Computed values

| crystal | case | functional | remark | classical turning point at 1000 eV [Å] | classical turning point at 3000 eV [Å] |
|---|---|---|---|---|---|
| an isolated pair of neutral As atoms | lowest electronic state found, head-on collision, by centre-of-mass energy | scalar-relativistic r²SCAN | not checked against measurements | 0.595 | 0.4143 |